Simulation summary

| formula | symmetry | functional | result |
|---|---|---|---|
| LiBe₄In₄Al₅Si₆N₂₀ | #7 | DFT-r2SCAN | E_compound − E_competing phases 52 meV/atom |
| Sr₄FeCu₂ZnGe₄ | #156 | DFT-r2SCAN | E_compound − E_competing phases 68 meV/atom; electronic density of states at the Fermi level N(EF) 0.31 per eV per atom |
| CoC (cobalt monocarbide) | #164 | r²SCAN+rVV10 | E_compound − E_competing phases 181 meV/atom; energy of cohesion 6.17 eV/atom; electronic density of states at the Fermi level N(EF) 0.38 per eV per atom |
| LuCuO₃ | #62 | r²SCAN+U | E_compound − E_competing phases 67 meV/atom |
| Ag₃GaSnO₅ | #2 | r²SCAN+rVV10 | E_compound − E_competing phases 32 meV/atom |
| Y₅N₄ | #12 | DFT-r2SCAN | E_compound − E_competing phases 20 meV/atom; energy of cohesion 6.14 eV/atom; electronic density of states at the Fermi level N(EF) 0.22 per eV per atom |
| Zn₂ZrTiTe₆ | #6 | r²SCAN+rVV10 | E_compound − E_competing phases 38 meV/atom; energy of cohesion 3.67 eV/atom; electronic density of states at the Fermi level N(EF) 0.19 per eV per atom |
| Sr₂Lu₂O₅ | #11 | DFT-r2SCAN | E_compound − E_competing phases 26 meV/atom; energy of cohesion 6.40 eV/atom |
| BaGa₂TiO₆ | #160 | DFT-r2SCAN | E_compound − E_competing phases 23 meV/atom |
| Ni3Ga2As | Pnma | DFT-r2SCAN | E_compound − E_competing phases 40 meV/atom; electronic density of states at the Fermi level N(EF) 0.31 per eV per atom |
| Cr₂Mn₃H₅ | #139 | DFT-r2SCAN | E_compound − E_competing phases 32 meV/atom; electronic density of states at the Fermi level N(EF) 0.33 per eV per atom |
| Cs₂HgS₂ | #12 | r²SCAN+rVV10 | E_compound − E_competing phases 29 meV/atom |
| Ga₂TiO₄Se | #1 | r²SCAN+U+rVV10 | E_compound − E_competing phases 63 meV/atom |